[LAK on r2SCAN geometries] cubic SiC (3C, F-43m) with 6.25% of the carbon atoms replaced by selenium (3.0×10²¹ cm⁻³), periodic array of neutral dopants, at the undoped r2SCAN lattice, no spin-orbit coupling (remark: the same calculation in HSE06 missed its lab check): calculated shift in bandgap energy from the undoped to the doped crystal (host-like band edges) = -0.314 eV
[LAK on r2SCAN geometries] hydrogen-doped anatase TiO2 (I41/amd), 3.12% O-site substitution, 1.8×10²¹ cm⁻³, periodic array of neutral dopants, at the undoped r2SCAN lattice, no spin-orbit coupling (remark: the same calculation in HSE06 missed its lab check): calculated shift in bandgap energy from the undoped to the doped crystal (host-like band edges) = 0.163 eV
[TASK on r2SCAN geometries] MgZnO2 (Pmc21) with 3.12% of the O sites occupied by F (1.3×10²¹ cm⁻³), ordered alloy, periodic array of neutral dopants, site beside 2 Mg and 2 Zn, at the undoped r2SCAN lattice, site symmetry m, no spin-orbit coupling (remark: the same calculation in HSE06 missed its lab check; another form is close in energy, and other methods may prefer it): calculated shift in bandgap energy from the undoped to the doped crystal (host-like band edges) = -0.141 eV
[HSE06 on r2SCAN geometries] hexagonal wurtzite CdSe (P6₃mc) containing 4.9×10²⁰ Al per cm³ on Cd sites, 2.78% of them, periodic array of neutral dopants, at the undoped r2SCAN+rVV10 lattice, no spin-orbit coupling (remark: this method missed its lab check): calculated shift in bandgap energy from the undoped to the doped crystal (host-like band edges) = -0.067 eV
[DFT (r2SCAN)] B-doped InSb (F-43m, 4.5×10²⁰ cm⁻³, 3.12% of In sites substituted), periodic array of neutral dopants, at the undoped r2SCAN+rVV10 lattice, no spin-orbit coupling (remark: the same calculation in HSE06 missed its lab check; the doped cell's gap is inverted; the doped cell is a semimetal): calculated shift in bandgap energy from the undoped to the doped crystal (host-like band edges) = -0.153 eV
[DFT (r2SCAN)] anatase TiO2 (I41/amd) doped with Zr on 1.56% of the Ti sites (4.6×10²⁰ cm⁻³), periodic array of neutral dopants, at the undoped r2SCAN lattice, no spin-orbit coupling (remark: the same calculation in HSE06 missed its lab check): calculated shift in bandgap energy from the undoped to the doped crystal (host-like band edges) = 0.016 eV
[DFT (r2SCAN)] Nb-doped α-Ga2O3 (R-3c) with 6.25% of the Ga sites substituted (2.6×10²¹ cm⁻³), periodic array of neutral dopants, at the undoped r2SCAN lattice, no spin-orbit coupling (remark: the same calculation in HSE06 missed its lab check; dopant states pin the Fermi level, so the carrier count is an estimate): calculated shift in bandgap energy from the undoped to the doped crystal (host-like band edges) = 0.297 eV
[LAK on r2SCAN geometries] R3m-structured InGaZnO4 with 7.7×10²⁰ Tl atoms per cubic centimeter in place of 6.25% of its Zn atoms, crystal with Ga and Zn in separate layers, periodic array of neutral dopants, at the undoped r2SCAN lattice, no spin-orbit coupling (remark: the same calculation in HSE06 missed its lab check): calculated shift in bandgap energy from the undoped to the doped crystal (host-like band edges) = -0.140 eV
[TASK on r2SCAN geometries] ZnTe (F-43m) with I on 6.25% of the Te sites (1.1×10²¹ cm⁻³), periodic array of neutral dopants, at the undoped r2SCAN+rVV10 lattice, no spin-orbit coupling (remark: the same calculation in HSE06 missed its lab check): calculated shift in bandgap energy from the undoped to the doped crystal (host-like band edges) = 0.003 eV
[DFT (r2SCAN)] CdTe (F-43m) with Li on 3.12% of the Cd sites (4.5×10²⁰ cm⁻³), periodic array of neutral dopants, at the undoped r2SCAN+rVV10 lattice, no spin-orbit coupling (remark: the same calculation in HSE06 missed its lab check): calculated shift in bandgap energy from the undoped to the doped crystal (host-like band edges) = 0.064 eV
[TASK on r2SCAN geometries] CdTe (F-43m) with N on 6.25% of the Te sites (9.0×10²⁰ cm⁻³), periodic array of neutral dopants, at the undoped r2SCAN+rVV10 lattice, no spin-orbit coupling (remark: the same calculation in HSE06 missed its lab check): calculated shift in bandgap energy from the undoped to the doped crystal (host-like band edges) = -0.399 eV
[TASK on r2SCAN geometries] V-doped ZnO (P63mc, 2.78% of Zn sites substituted, 1.2×10²¹ cm⁻³), periodic array of neutral dopants, at the undoped r2SCAN lattice, no spin-orbit coupling (remark: the same calculation in HSE06 missed its lab check): calculated shift in bandgap energy from the undoped to the doped crystal (host-like band edges) = 0.005 eV